Calculated properties

Formula  Symmetry  Case  Method  Remark  Mean outward shift of the defect site's first shell of neighbours [Å]  Largest shift of a host atom [Å]
Ga₅N₄As  #160  neutral N vacancy defect (Vac_{N}) (site 4 of 4), 30-atom simulation cell  DFT (r2SCAN)  -  -0.214  1.058
NaCaLuH₆  #174  neutral Ca antisite on the Lu site (Ca_{Lu}), 54-atom simulation cell  DFT (r2SCAN)  -  0.156  0.221
Sr₂ScZrO₆  #14  neutral Sr antisite on the Sc site (Sr_{Sc}), 40-atom simulation cell  DFT (r2SCAN)  -  0.205  0.431
Pb₅SnSSe₅  #1  neutral S antisite on the Se site (S_{Se}) (site 3 of 5), 36-atom simulation cell  hybrid DFT (HSE06)  -  -0.048  0.114
Zr₂Ti₄MoN₇  #2  neutral N vacancy defect (Vac_{N}) (next to 1 Mo, 4 Ti and 1 Zr), 42-atom simulation cell  DFT (r2SCAN)  -  0.010  0.194
AuAg14Bi  Amm2  neutral Ag vacancy (site 2 of 7), 32-atom cell  DFT (r2SCAN)  -  -0.028  0.055
Pb5SnS5Te  P3m1  neutral Sn-on-Pb antisite (site 5 of 5), 36-atom cell  r2SCAN+rVV10  -  -0.102  0.106
Ta₃GeN  #63  neutral Ge antisite on the N site (Ge_{N}), 30-atom simulation cell  DFT (r2SCAN)  -  0.194  0.235
Mn₂Fe₃Co₄Ni₃  #8  neutral Ni antisite on the Fe site (Ni_{Fe}) (next to 5 Co, 6 Fe and 1 Ni), 36-atom simulation cell  DFT (PBEsol)  doubtful  -0.004  0.013
VOs  #221  neutral vanadium vacancy defect (Va_{V}), 32-atom simulation cell  DFT (r2SCAN)  -  -0.006  0.086
Al₆N₄PSb  #8  neutral Al vacancy defect (Vac_{Al}) (site 1 of 6), 24-atom simulation cell  DFT (r2SCAN)  -  0.271  1.718
Tl2Cu2HfSe4  C2/m  neutral Tl vacancy, 27-atom cell  DFT (r2SCAN)  -  -0.034  0.238
MgCd₂ZnS₄  #82  neutral Zn antisite on the Mg site (Zn_{Mg}), 32-atom simulation cell  DFT (r2SCAN)  -  -0.080  0.081
InAl3P3As  Pmm2  neutral P-on-In antisite, 32-atom cell  DFT (r2SCAN)  -  -0.086  0.125
InGa₃Se₃S  #160  neutral Ga vacancy defect (Vac_{Ga}) (next to 1 Ga and 3 Se), 32-atom simulation cell  r2SCAN+D3(BJ)  -  0.209  1.188
K₇TaAs₄  #31  neutral K vacancy defect (Vac_{K}) (9-fold site), 24-atom simulation cell  DFT (r2SCAN)  -  -0.333  2.365